Q: What does r²SCAN give for VSe2H in #160 (remark: doubtful: it includes the strain energy of another functional's geometry)?
A: The E_form is -0.59 eV per atom.

Task: estimate the optB88-vdW result for MoWCr2N4 in #156 (remark: doubtful: it includes the strain energy of another functional's geometry).
Answer: E_form -0.58 eV per atom

Q: What does SevenNet-l3i5 (machine-learned potential) give for NaBaBO3 in C2/m?
A: The E_form is -2.52 eV per atom.

Q: What does r²SCAN give for PdLa3 in #62?
A: The E_form is -0.45 eV per atom.

Q: What does MACE-MPA-0 (machine-learned potential) give for Ta2AlScO8 in #65?
A: The E_form is -3.18 eV per atom.

Task: estimate the MACE-MPA-0 (machine-learned potential) result for SrZn2InGa in Imm2.
Answer: E_form -0.32 eV per atom

Q: What does HSE give for Cd3Mg2STe4 in #8?
A: The E_form is -0.82 eV per atom.

Task: estimate the BLYP result for Au2Nb in #191 (remark: doubtful: it includes the strain energy of another functional's geometry).
Answer: E_form -0.04 eV per atom

Task: estimate the r²SCAN result for GaIn3Zn8La4 in #42.
Answer: E_form -0.45 eV per atom

Task: estimate the DFT-LDA result for AlGaS2Se in #36 (remark: doubtful: it includes the strain energy of another functional's geometry).
Answer: E_form -0.81 eV per atom

Task: estimate the GGA-PBEsol result for Zn3HgSe4 in #8.
Answer: E_form -0.54 eV per atom

Task: estimate the HSE result for TiWO4 in #4 (remark: doubtful: it includes the strain energy of another functional's geometry).
Answer: E_form -2.36 eV per atom